Calculated properties

K2ZnS2 (space group Ibam), (101) surface
functional: DFT-r2SCAN
surface energy per unit area: 0.38 J m-2

Ni2Ga(10-12) surface (space group P63/mmc), spin polarization neglected
functional: DFT-r2SCAN
surface energy per unit area: 1.80 J m-2

V8Sn(110) surface (space group I4/mmm)
functional: r²SCAN+rVV10
surface energy per unit area: 2.39 J m-2

lithium chromate (Li2CrO4) (space group Pmn21), (102) surface, spin polarization neglected
functional: DFT-r2SCAN
surface energy per unit area: 0.39 J m-2

TlIn5S6(101) surface (space group P21/m)
functional: r²SCAN+rVV10
surface energy per unit area: 0.40 J m-2

Sc3Pt2In3(21-30) surface (space group P-62m)
functional: DFT-r2SCAN
surface energy per unit area: 1.38 J m-2

Sr4CaO5(310) surface (space group I4/m)
functional: DFT-r2SCAN
surface energy per unit area: 0.64 J m-2

Bi3In3Se8 (space group R-3m), (10-11) surface
functional: r²SCAN+rVV10
surface energy per unit area: 0.31 J m-2

Ni2In3 (space group P-3m1), (02-21) surface, no spin
functional: DFT-r2SCAN
surface energy per unit area: 1.21 J m-2

ZrSnO4 (space group Cmmm), (100) surface
functional: DFT-r2SCAN
surface energy per unit area: 1.15 J m-2

Ca3Mo2O7(100) surface (space group Cmc21)
functional: DFT-r2SCAN
surface energy per unit area: 0.90 J m-2

MgAl2SiN4 (space group Pmn21), (210) surface
functional: DFT-r2SCAN
surface energy per unit area: 2.34 J m-2

Ba2AuTaO6(010) surface (space group P21/m)
functional: DFT-r2SCAN
remark: perhaps lowered by a distortion
surface energy per unit area: 0.84 J m-2

Mg3HgTe4(100) surface (space group P-43m)
functional: r²SCAN+rVV10
surface energy per unit area: 0.44 J m-2

Mn3Pd7(110) surface (space group C2/m)
functional: DFT-r2SCAN
surface energy per unit area: 1.76 J m-2

Cs4P2Se9(110) surface (space group C2/c)
functional: r²SCAN+rVV10
surface energy per unit area: 0.27 J m-2

SmZn2(031) surface (space group Imma)
functional: DFT-r2SCAN
surface energy per unit area: 1.22 J m-2

TaBO4 (space group I41/amd), (112) surface
functional: DFT-r2SCAN
surface energy per unit area: 1.10 J m-2

Ti2V3C4(31-2) surface (space group C2/m)
functional: DFT-r2SCAN
surface energy per unit area: 1.98 J m-2

Ruddlesden–Popper Sr3Ti2O7(110) surface (space group I4/mmm)
functional: DFT-r2SCAN
surface energy per unit area: 1.08 J m-2

In3Sn10Bi3 (space group P-62m), (10-12) surface
functional: r²SCAN+rVV10
remark: perhaps lowered by a distortion
surface energy per unit area: 0.39 J m-2

Pb3O2Se(100) surface (space group Cmcm)
functional: r²SCAN+rVV10
surface energy per unit area: 0.29 J m-2

Li2FeSiO4 (space group Pmn21), (010) surface
functional: DFT-r2SCAN
surface energy per unit area: 0.53 J m-2

Cu4MnTe4 (space group I-42m), (111) surface
functional: DFT-r2SCAN
surface energy per unit area: 0.37 J m-2